compound & symmetry & system & functional & remark & result \\
\hline
(1 0 0) In$_{4}$GaP$_{4}$Sb surface & Imm2, No. 44 & film thickness 6.3 Å & HSE & - & calculated smallest direct gap 0.886 eV \\
CoPd2Al3 & P4/mmm & (101) surface, 11.1 Å film & r²SCAN & - & workfunction 4.35 eV \\
Mn5B2Ge & Fmmm & S substituting for B, 1 in 8 & GGA-PBEsol & - & energy of substitution 1.07 eV \\
GaAlSe$_{3}$ & Cc, No. 9 & - & LDA & doubtful: it includes the strain energy of another functional's geometry & enthalpy of formation -0.67 eV atom⁻¹ \\
(11$\bar{2}$0) LaCo$_{2}$ surface & P6/mmm, No. 191 & film thickness 3.9 Å & r²SCAN & - & mean density of states in a window of roughly ±0.2 eV centred on E$_{F}$ 0.831 states/eV per atom; spin polarisation near the Fermi level -42.57 %; max. atomic spin moment m$_{s}$ 1.711 Bohr magnetons \\
VCuAl & I4mm & neutral V-on-Al antisite, 27-atom cell & r²SCAN & - & mean density of states in a window of roughly ±0.4 eV centred on E$_{F}$ 0.597 states/eV per atom \\
(1 1 0) KBaHgSb surface & F$\bar{4}$3m, No. 216 & film thickness 14.4 Å & r²SCAN & - & γ$_{surf}$ 0.38 J/m^2 \\
(1 0 0) RuIn$_{3}$ surface & Pnma, No. 62 & film thickness 7.3 Å & GGA-PBEsol & - & γ$_{surf}$ 1.37 J/m^2 \\